Calculated properties

Q: What does GGA-PBE give for orthorhombic hafnium zirconium oxide HfZr₃O₈ (Immm)?
A: The calculated band gap is 3.6 eV.

Task: estimate the GGA-PBEsol result for cubic GaN(110) (thickness t = 6.4 Å).
Answer: calculated band gap 1.6 eV
When bulk GaN (zincblende, F-43m) is measured, the band gap is 3.3 eV (0 K, direct).

Q: What does DFT-LDA give for dolerophanite (Cu₂SO₅)?
A: The calculated band gap is 0.0 eV.

Task: estimate the GGA-PBEsol result for tetragonal CoPtGeSi (P4mm).
Answer: calculated band gap 0.0 eV

Q: What does GGA-PBE give for hexagonal Ag-Cd compound AgCd(112̄0) (P6̄m2) (thickness t = 7.5 Å)?
A: The calculated band gap is 0.0 eV.
In the lab, bulk AgCd (Pm-3m) shows a band gap of 0 eV (metallic, no gap).

Task: estimate the HSE06 hybrid DFT result for the (11-20) surface of Ga2BAs3 (P3m1) (3.9 Å film).
Answer: calculated band gap 2.4 eV

Q: What does vdW-DF2 give for the (11-20) surface of HgCd2ZnO4 (P3m1) (5.2 Å film)?
A: The calculated band gap is 0.9 eV.

Q: What does PW91 give for orthorhombic tungsten cobalt silicide WCoSi(100) (Pnma) (thickness t = 12.0 Å)?
A: The calculated band gap is 0.0 eV.

Q: What does GGA-PBE give for the (110) surface of RuNiCu (I4mm) (3.7 Å film)?
A: The calculated band gap is 0.0 eV.

Q: What does WC give for wurtzite AlP?
A: The calculated band gap is 1.9 eV.
In experiments on AlP (phase not stated), the band gap is 2.5 eV (rounded value).

Q: What does HSE06 hybrid DFT give for monoclinic hafnium zirconium titanium oxide Hf₂ZrTiO₈ (P2)?
A: The calculated band gap is 4.5 eV.

Q: What does GGA-PBE give for the (11-20) surface of Mg4S2SeTe (P3m1) (6.3 Å film)?
A: The calculated band gap is 2.6 eV.

Q: What does GGA-PBEsol give for monoclinic CoNiGeSi (P2₁)?
A: The calculated band gap is 0.0 eV.

Task: estimate the GGA-PBE result for rhombohedral Hf₃ZrCN₃(112̄0) (R3m) (thickness t = 6.5 Å).
Answer: calculated band gap 0.0 eV

Task: estimate the HSEsol result for a nanosheet of CrOBr.
Answer: calculated band gap 2.9 eV

Q: What does r2SCAN meta-GGA give for monoclinic Ru-Co compound Ru₃Co(001) (C2/m) (thickness t = 4.6 Å)?
A: The calculated band gap is 0.0 eV.